According to r2SCAN0+SOC, Ba4SeS2Te (space group Pmmm, No. 47) (+1% uniaxial deformation along [001]) has a calculated smallest direct gap of 3.340 eV.
At the PBEsol level, Fe3Al2Ge (space group P-3m1, No. 164) shows a formation energy of -0.33 eV per atom.
At the r2SCAN+rVV10 level, La2GaFeO6 (space group R-3) (remark: not the ground state) shows a net magnetic moment of 0.50 μB per atom.
At the HSE06 level, SrCa3S4 (space group P4/mmm) (+1.5% uniaxial strain along [110]) shows a calculated smallest direct gap of 3.434 eV, an energy relative to the unstrained cell of 1.894 meV/atom and a uniaxial stress, positive in tension of 1.620 GPa.
According to PBEsol+DMFT, Ti2Ge (space group I4/mmm, No. 139) has a calculated band gap of 0.00 eV.
At the r2SCAN level, NaYS2 (space group P-3m1, No. 164) shows a formation energy of -2.11 eV per atom.
According to HSE06, Ir5Co (space group P4/mmm, No. 123) has a calculated band gap of 0.00 eV.
Measurements on Ti2CGe (211 MAX phase, P63/mmc) find a resistivity of 30 μΩ cm (300 K). According to PBEsol, Ti2CGe (space group R3m, No. 160) has a resistivity from phonons at 300 K (in the basal plane) of 13.29 μΩ cm, a resistivity from phonons at 300 K (along c) of 29.55 μΩ cm, an electron-phonon coupling constant λ of 0.326 and an electrons' mean free path at 300 K of 7.901 nm.
According to HSE06, ordered W1.5Mo0.5Ru (space group P4/mmm, No. 123) has a formation energy of 0.25 eV per atom.
According to PBEsol, Hf4O (space group Pm-3m) (remark: without LO-TO splitting) has a highest zone-center phonon frequency of 465 cm⁻¹.
According to HSE06, AgAl (space group P2_13, No. 198) has a lowest optical phonon at the zone centre (negative if imaginary) of 57.64 cm⁻¹.
According to PBEsol, Li2CdSnS4 (space group I-42m, No. 121) ((001) plane strained biaxially by +1.5%) has a lowest optical phonon at the zone centre (negative if imaginary) of 70.30 cm⁻¹, a mean electronic relative permittivity of 5.365, a long-wavelength refractive index (mean over directions) of 2.316 and a birefringence (extraordinary less ordinary index) of -0.103.